## FeTi2S2Se2 (C2/m), at 10 GPa
PET-OMat-S (machine-learned potential) results
mean atomic volume: 15 Å3/atom

## AlLa3O9Ti2 (P-3m1, No. 164)
SCAN results
magnetic moment per atom: 0.1 μB per atom

## S7SeSn2V2 (P3m1, No. 156)
LDA+U results
magnetic moment per atom: 0.2 μB per atom

## La2Se2HI (Pmm2), +2% biaxial strain in the (100) plane
GGA-PBEsol results
first-shell La bond distance (max.): 2.394 Å
ε_zz (z normal to the (100) plane): -0.671 %